{"compound": "clean Mo(110)", "system": "surface Mo atom (bonded to 10 Mo, and to C and 2 O of the adsorbate; 0.1 Å above the adsorbate-free surface's top heavy atom) beside intact adsorbed CO2, 0.89 nm⁻² coverage", "method": "RPBE ΔSCF on r2SCAN+rVV10 geometries", "remark": "at best metastable, as a reacted form is lower", "binding energy of the Mo 3d5/2 photoemission line (zero at the Fermi level, calibrated using one measured line) [eV]": 227.92, "Mo 3d5/2 core-level shift with respect to the substrate line [eV]": 0.02}